Computed values

r²SCAN gives 2H-LiNbSe2 a computed energy band gap of 0.74 eV.

r2SCAN+rVV10 predicts that a monoclinic Cs2CdSnTe4(11-2) slab (C2/c) has a specific surface energy of 0.23 J/m^2.

the Bethe-Salpeter equation for an X-ray absorption spectrum (on r2SCAN's bands) gives orthorhombic nitrosyl fluoride (NOF) (Pnma) a Bethe–Salpeter O 1s photoabsorption cross section at the lowest-energy peak of 4.75 Mb.

r²SCAN predicts that the (12-31) surface of VWMo (P3m1) has a specific surface energy of 3.43 J/m^2.

r²SCAN gives orthorhombic HfZrSi (Fmmm) a net magnetic moment μ of 0.00 μ_B/atom.

r2SCAN+rVV10 gives rhombohedral CsPbSb (R-3m) a volumetric mass density of 6.04 g/cm3, an atomisation energy per atom of 2.66 eV/atom and a DOS at the Fermi level of 0.013 per eV per atom.

r²SCAN gives rhombohedral LaBiMgSiO6 (R3) a cell volume per atom of 11.1 A^3/atom.

r²SCAN gives triclinic FeRuP8 (P-1) a computed energy band gap of 0.57 eV.

HSE06 predicts that monoclinic molybdenum(VI) oxide (MoO3) (P2/c) has a computed energy band gap of 3.11 eV. In experiments on MoO3 (Pnma), the optical gap is 3.05 eV.

Boltzmann equation in PET-MAD, on a structure that the potential relaxed and DFT didn't gives tetragonal ordered AgIn0.5Ga0.5Te2 (I-4) (temperature: 300) an isotropic average of the lattice thermal conductivity κl at 300 K from MLP-based BTE calculations of 1.97 W m⁻¹ K⁻¹, a lattice thermal conductivity along the most conductive direction at 300 K from the Boltzmann transport equation with a machine-learned potential of 1.99 W m⁻¹ K⁻¹, a smallest eigenvalue of κ_lat (ML potential, phonon BTE, T = 300 K) of 1.94 W m⁻¹ K⁻¹, a κL,max/κL,min at 300 K (MLIP, BTE) of 1.02, a directionally averaged lattice thermal conductivity κL of the isotopically pure crystal at 300 K from the phonon BTE with an ML potential of 1.98 W m⁻¹ K⁻¹ and a MLIP-BTE average phonon linewidth normalized by frequency at 300 K of 3.63 %.

r²SCAN predicts that rhombohedral AuGeP (R3m) has a net magnetic moment μ of 0.00 μ_B/atom.

PBE0 predicts that LuCdF5 (Cc) has a formation energy of -3.41 eV/atom.